Computed values

compound & case & theory & remark & transition-state level on the energy profile, with the gas-phase reactant as zero [eV] \\
\hline
reaction (CH₃)₂NNH₂* → N(CH₃)₂* + NH₂* on Ru(0001) precovered with 1.9 chd per nm² & 1.59 nm² cell, chd: 1,3-cyclohexadiene & r²SCAN+rVV10//rev-vdW-DF2 & the same calculation in rev-vdW-DF2 missed its lab check on clean surfaces' barriers; any barrier to entering the layer is left out & -0.96 \\